Calculated properties

At the r²SCAN+rVV10 level, magnesium adatom on a free-standing trigonal-prismatic (2H) WSe2 monolayer (remark: not checked against measurements) shows a binding energy of the free neutral atom to the sheet (positive if bound) of 0.27 eV.
At the HSE06 level, intralayer Mo interstitial in free-standing monolayer 2H-MoSe2 (remark: the same atoms are lower as another defect; not checked against measurements) shows a binding energy of the free neutral atom to the sheet (positive if bound) of 0.80 eV.